Computed values

When a surface Cu atom (bonded to H and 9 Cu, and to B of the adsorbate; 0.1 Å above the adsorbate-free surface's top heavy atom) beside the adsorbed product of the step BH3 → BH2* + H* on clean Cu(111) surface (surface coverage 1.14 nm⁻²) is calculated with RPBE ΔSCF on r²SCAN+rVV10 geometries (remark: its lab check passed, but had no case like this; the product may have lower forms), the binding energy of the Cu 2p3/2 photoemission line (zero at the Fermi level, calibrated using one measured line) is 933.02 eV and the Cu 2p3/2 binding energy shift relative to the substrate peak is 0.21 eV.